Computed values

tetragonal RbAlF4(100)/trigonal HfS2(0001) interface by r2SCAN+rVV10 → W_sep 0.23 J/m², shortest nearest-neighbor distance across the interface 3.15 angstrom, interfacial dipole shift 0.00 eV
CoW electrode on a-Al2O3 by r²SCAN (remark: a learned potential made the glass; this method failed a lab check: effective work function on HfO₂) → EWF 4.165 eV